Simulation summary

Within GGA-PBEsol, Cs2Cd2AsBi in P4mm (remark: without LO-TO splitting) is found to have a maximum zone-center phonon frequency (no LO-TO splitting) of 149 cm-1.
alpha-MoNiO4 in C2/m was studied in r2SCAN+rVV10 (remark: doubtful), where its hole effective mass (harmonic mean over directions) equals 2.787 m0.
Within MACE-MPA-0 (machine-learned potential), Pt6TaSb in P4/mmm is found to have a second-order elastic constant C44 of 12.63 GPa, a Poisson's ratio from the Hill-averaged bulk and shear moduli of 0.437, an isotropic aggregate V_P of 3.626 km s⁻¹, a transverse wave speed c_T in a polycrystalline solid of 1.210 km s⁻¹ and a Debye temperature from elastic constants of 160.2 K.
Within r²SCAN, Ru2NiCuAl2 in P4mm (-0.5% uniaxial strain along [100]) is found to have a N(E) within ~0.4 eV of E_F of 0.817 states/eV per atom, a strain-induced change in total energy of 0.143 meV per atom and a tension-positive uniaxial stress of -0.755 GPa.
CdTi2 in P63/mmc was studied in GGA-PBEsol, where its N(E) within ~0.2 eV of E_F equals 1.380 states/eV per atom, its spin polarization near E_F equals -24.23 %, its Voigt–Reuss–Hill shear modulus equals 42.19 GPa, its E_Hill equals 110.8 GPa, its second-order elastic constant C11 equals 178.4 GPa and its second-order elastic constant C12 equals 109.1 GPa.
Hg3ZnBeTe5 in Pm was studied in evGW0@r2SCAN, where its calculated electronic band gap equals 0.81 eV.
AlIrNbLi in F-43m was studied in HSE, where its calculated min. direct gap equals 1.561 eV and its hole effective mass (harmonic mean over directions) equals 0.257 m0.
Within PBEsol+DMFT, Pd3Fe5Mn2 in P2/m is found to have a largest long-lived d-shell local moment in the paramagnetic state of 2.580 μ_B and a max. d-shell μ_inst of 2.785 μ_B.